Calculated properties

crystal & space group & case & method & result \\
\hline
tetragonal LuVNO & P4/mmm & (001) biaxial strain, ε = +1.5% & HSE06 & magnetization M 0.00 Bohr magnetons per atom \\
orthorhombic Sr2CuF6 & Cmce & [100] axis strained uniaxially by +0.5% & r²SCAN & maximum distance from Cu to its first-shell neighbors 1.894 Å; avg. transverse strain εT -0.173 % \\